Computed values

[rev-vdW-DF2//r²SCAN+rVV10] stepped Si(001)-(2×1) with rebonded SB steps, H-terminated except at the reaction site, reaction H2Se(g) → SeH* + H* (dissociative adsorption) at two neighbouring rebonded atoms at a step's foot (bare Si and bare Si), surface cell area 4.73 nm² (remark: r2SCAN+rVV10 missed its lab check on barriers): activation energy from the adsorbed state = -0.04 eV, ΔE_TS with reactants at infinite separation as reference = -0.35 eV, reverse barrier = 2.58 eV, overall activation energy, largest rise from any state to a later one = 0.00 eV
[rev-vdW-DF2//r²SCAN+rVV10] Cu2O(100) slab with 5.6 bridge-bonded OH per nm² (native Cu oxide model), reaction H2 → H* + H*, 1.43 nm² surface unit cell (remark: r2SCAN+rVV10 missed its lab check on barriers; a higher saddle may lie on the way; a lower path may exist): activation barrier from the adsorbed state = 1.40 eV, ΔE‡ relative to the separated reactants = 1.33 eV
[optB88-vdW//r²SCAN+rVV10] amorphous Al2O3 with 7.2 OH/nm², reaction SiH3(nBu) → SiH2(nBu)* + H* (SiH3(nBu) = butylsilane), 1.11 nm² surface unit cell (remark: r2SCAN+rVV10 missed its lab check on barriers; includes a surface proton's move; one patch of a glass that a learned potential made; the slab has a lower form): activation barrier from the adsorbed state = 0.98 eV
[ωB97M-V//r²SCAN+rVV10] methylated a-SiO2 (SiOCH model) with 2.8 Si-CH3 and 1.4 OH per nm², reaction O-H* + HfCpCl3 → O-HfCl3* + CpH (HfCpCl3 = trichloro(cyclopentadienyl)hafnium), 1.45 nm² surface unit cell (remark: r2SCAN+rVV10 missed its lab check on barriers; one patch of a glass that a learned potential made; the slab may have a lower form): activation barrier from the adsorbed state = 1.44 eV, ΔE‡ relative to the separated reactants = 0.56 eV